Calculated properties

Task: estimate the HSE06-D3//r²SCAN+rVV10 result for SiMe3(NHSiMe3) adsorbed on amorphous SiO2 with 4.1 Si-CH3 per nm² (coverage 0.69 per nm², intact) (remark: not checked against measurements; one small patch, and a learned potential made the glass).
Answer: adsorption energy (negative if bound) -0.80 eV

Task: estimate the vdW-DF2 result for MeOH adsorbed on Mo(110), with half a layer of O in threefold hollows (2×1) (coverage 0.89 per nm², intact) (remark: not checked against measurements).
Answer: adsorption energy (negative if bound) -0.69 eV